DFT results

r2SCAN + T-matrix and Boltzmann transport run on 3C-SiC (space group F-43m), Cr on Si's site, neutral, 2 unpaired electrons (remark: this method missed its lab check; leaves out scattering by the defect's spin or reorientation; may not be converged in the phonon mesh) finished: lattice contribution to the thermal conductivity at 300 K with 1 × 10¹⁷ defects per cm³ = 504 W/m·K, lattice thermal conductivity κL (300 K, 1e18 defects/cm³) = 495 W/m·K, 300 K lattice thermal conductivity at a defect density of 1E19 cm-3 = 438 W/m·K, phononic thermal conductivity at 300 K with 1 × 10²⁰ defects per cubic centimeter = 287 W/m·K, κph (T = 300 K, n_def = 1 × 10²¹ cm⁻³) = 143 W/m·K
PBEsol (partly with r2SCAN force constants) + T-matrix and Boltzmann transport run on beta-Ga₂O₃ (space group C2/m, no. 12), Mg on the Ga site (MgGa), octahedrally coordinated Ga site, charge state -1, 1×10²⁰ defects per cm³, excluding scattering by free carriers, lattice constants a > c > b (remark: the same calculation in r2SCAN missed its lab check on dopants that give free carriers; the defect's scattering is probably a little low) finished: lattice thermal conductivity κ_lat in the [100] direction at 300 K = 12.3 W/m·K, b-axis lattice thermal conductivity κ_lat at 300 K = 20.3 W/m·K, lattice thermal conductivity κL along c* at 300 K = 16.1 W/m·K
HSE06 (partly with r2SCAN force constants) + T-matrix and Boltzmann transport run on C (space group Fd-3m), Zn on C's site, charge +1, 3 unpaired electrons, no free-carrier scattering (remark: the same calculation in r2SCAN missed its lab check on dopants that give free carriers; leaves out scattering by the defect's spin or reorientation; from a small supercell, whose images affect the defect strongly) finished: lattice contribution to the thermal conductivity at 300 K with 1 × 10¹⁷ defects per cm³ = 2590 W/m·K, lattice thermal conductivity κL (300 K, 1e18 defects/cm³) = 2430 W/m·K, 300 K lattice thermal conductivity at a defect density of 1E19 cm-3 = 1740 W/m·K, phononic thermal conductivity at 300 K with 1 × 10²⁰ defects per cubic centimeter = 643 W/m·K
HSE06 (partly with r2SCAN force constants) + T-matrix and Boltzmann transport run on 2H-AlN, B on the N site (BN), charge state +4, off-site B (interstitial–vacancy-like), free-carrier scattering neglected, directionally averaged (remark: the same calculation in r2SCAN missed its lab check on dopants that give free carriers; the defect's scattering is probably a little low) finished: lattice contribution to the thermal conductivity at 300 K with 1 × 10¹⁷ defects per cm³ = 339 W/m·K, lattice thermal conductivity κL (300 K, 1e18 defects/cm³) = 328 W/m·K, 300 K lattice thermal conductivity at a defect density of 1E19 cm-3 = 257 W/m·K, phononic thermal conductivity at 300 K with 1 × 10²⁰ defects per cubic centimeter = 120 W/m·K, κph (T = 300 K, n_def = 1 × 10²¹ cm⁻³) = 42.6 W/m·K
PBEsol (partly with r2SCAN force constants) + T-matrix and Boltzmann transport run on Ge-I, substitutional Re atom (ReGe), N_defect = 1e20 cm^-3, charge state -1, free-carrier scattering omitted (remark: the same calculation in r2SCAN missed its lab check on dopants that give free carriers; the host's gap nearly or wholly closes in this functional) finished: phonon thermal conductivity at 300 K with the defect's mass mismatch but unchanged force constants = 35.0 W/m·K, lattice thermal conductivity at 300 K with defect scattering from force-constant changes only = 37.6 W/m·K
PBEsol (partly with r2SCAN force constants) + T-matrix and Boltzmann transport run on ZnInGaO₄ (space group R3m, no. 160), P on the Zn site (PZn), ordered host, 1×10²⁰ defects per cm³ in charge state +3, excluding free-carrier scattering (remark: the same calculation in r2SCAN missed its lab check on dopants that give free carriers; the defect's scattering is probably a little low; the real, disordered material conducts heat much less well) finished: in-plane (⊥ c) lattice thermal conductivity at 300 K = 17.5 W/m·K, c-axis lattice thermal conductivity κL at 300 K = 13.6 W/m·K
HSE06 (partly with r2SCAN force constants) + T-matrix and Boltzmann transport run on sapphire (Al₂O₃), Mn on the Al site (MnAl), isotropic average, +1 charge state, 3 unpaired spins, electron-phonon scattering not included (remark: the same calculation in r2SCAN missed its lab check on dopants that give free carriers; the defect's scattering is probably a little low; leaves out scattering by the defect's spin or reorientation) finished: lattice contribution to the thermal conductivity at 300 K with 1 × 10¹⁷ defects per cm³ = 37.3 W/m·K, lattice thermal conductivity κL (300 K, 1e18 defects/cm³) = 37.3 W/m·K, 300 K lattice thermal conductivity at a defect density of 1E19 cm-3 = 37.0 W/m·K, phononic thermal conductivity at 300 K with 1 × 10²⁰ defects per cubic centimeter = 34.5 W/m·K, κph (T = 300 K, n_def = 1 × 10²¹ cm⁻³) = 24.3 W/m·K
r2SCAN + T-matrix and Boltzmann transport run on cubic GaAs, Ge on the As site (GeAs), N_defect = 1e20 cm^-3, charge state -1, free-carrier scattering omitted (remark: this method missed its lab check on dopants that give free carriers; the defect's scattering is probably a little low; the change in the bonds probably reaches beyond the atoms calculated) finished: lattice thermal conductivity at 300 K with defect scattering from force-constant changes only = 39.6 W/m·K